First-principles data

compound  case  functional  remark  Rice-Wang change in cleavage work per impurity atom (negative when embrittling), impurity left on the CoSi2 side of the cleaved interface [eV]  change in interfacial work of separation ΔW_sep per area, solute on the CoSi2 side after fracture [J/m²]
interstitial boron at the commensurate interface between Ti(0001) and silicon-terminated CoSi2(111)  area per solute 0.86 nm², surface cell ratio 7:12, relative rotation 10.9°, residual Ti strain -2.2% / -2.2%  r²SCAN  this method missed its lab check; an idealized interface, with no sites tried inside the Ti; the partner has distorted; the fracture surfaces are metastable; the host has moments that may be an artifact; the interface was relaxed in a higher electronic state; the conductor would break within itself first  1.53  0.29